formula & space group & system & theory & remark & result \\
\hline
Sb2TeS2 & R3m & - & optB86b-vdW & - & barrier to sliding 3.37 meV/Å² \\
BiCd4O(BO3)3 & Cm & (20-1) surface & band alignment in G0W0 (on r²SCAN's bands) & from the mean of two faces 0.3 eV apart & ionisation energy by G0W0 at the most stable face 6.83 eV; electron affinity by G0W0 at the most stable face 2.79 eV \\
monoclinic rubidium hexatitanate (Rb2Ti6O13) & #12 & - & the study of doping limits (r²SCAN, against HSE06's band edges) & - & n-type doping limit below the conduction-band bottom -0.22 eV; p-type doping limit above the valence-band top 1.66 eV \\
tetragonal ordered ZnTe0.25Se0.75 & #121 & - & r2SCAN & - & bulk modulus 61 GPa \\
tetragonal MoPdTi2 & #123 & - & r²SCAN+rVV10 & - & bulk modulus 178 GPa \\
Sr2HfO4 & P42/ncm & Ti on Hf's site & r²SCAN, against HSE06's band edges & - & defect's donor level, below the conduction-band bottom 4.56 eV; defect's acceptor level, above the valence-band top 4.44 eV; defect's deepest level, from the nearer band edge 0.98 eV \\
triclinic Cu8Mn7O16Sn & #2 & - & r²SCAN+U & - & energy of formation -1.5 eV per atom \\
rhombohedral Mn3O6W & #148 & neutral oxygen-site vacancy (V_O) & r2SCAN & - & change of the net moment by a vacancy 0.00 μB \\
triclinic C4F12P2 & #2 & - & HSE06 & - & computed band gap 5.1 eV \\
tetragonal InPdSb & #131 & - & r2SCAN & - & volume 23 Å³ per atom \\
ZrNbC2 & R-3m & - & r2SCAN & - & energy of formation -0.8 eV per atom \\
hexagonal PdScSn & #190 & - & r²SCAN+rVV10 & - & energy of formation -0.9 eV per atom \\
LaYSc2Te6 & P21/m & - & r²SCAN+rVV10 & - & net moment 0.0 μB per atom \\
cubic Al6Mg4O12Te & #217 & - & r2SCAN & - & volume 14 Å³ per atom \\
pseudobrookite-type cobalt dititanate & - & - & HSE06 & - & computed band gap 3.1 eV \\
trigonal Cu2Hf3Os & #164 & (0001) surface & PBEsol & - & surface energy 2.0 J/m² \\